Computed values

Crystal & Method & Remark & Formation energy E$_{f}$ with respect to gaseous CH$_{4}$, H$_{2}$O and H$_{2}$ [eV] \\
\hline
CH$_{2}$OH/Ni$_{2}$Al$_{3}$(10-11) (Al-terminated) & r²SCAN+rVV10//rev-vdW-DF2 & the same calculation in rev-vdW-DF2 missed its lab check & 0.15 \\